incorporated water (one molecule, as H2O or two hydroxyls) in low-density InGaZnO4 glass (ρ = 5.53 g·cm⁻³), at a site beside a void where it rests at charge 0 as two hydroxyls, with O bonded to Zn at 1.92 Å, In at 2.13 Å, and O bonded to Zn at 1.89 Å, Zn at 1.93 Å, Fermi level at the conduction band minimum, against water vapour | HISS (remark: a learned potential made the glass; not checked against measurements, and a related check on crystals missed; without dispersion; one site in one model) | energy required to form the defect in charge state 0: -0.94 eV
(101)-oriented alpha-cristobalite SiO2 with 4.9 Q3 Si-OH surface sites per nm², band of the bend of OH bonded to Si (3 modes per cell) at the reacting site before the step O-HfCl3* + N2H4 → O-HfCl2(NHNH2)* + HCl (earlier: HfCl4 binds at O-H and loses Cl as HCl), lateral cell size 1.6 nm² | r2SCAN+rVV10 (remark: not checked against measurements) | per-cell infrared absorption intensity for light polarized normal to the surface: 120 km/mol